| formula | symmetry | theory | lowest zone-centre optic mode frequency (negative when imaginary) [cm-1] |
|---|---|---|---|
| sodium lanthanum oxide (NaLaO2) | I4_1/amd, no. 141 | MACE-MPA-0 (machine-learned potential) | 85.05 |